| Formula | Symmetry | Functional | Volume [Å³ per atom] |
|---|---|---|---|
| MgAu3Sn | Pmmn, No. 59 | r²SCAN | 20.0 |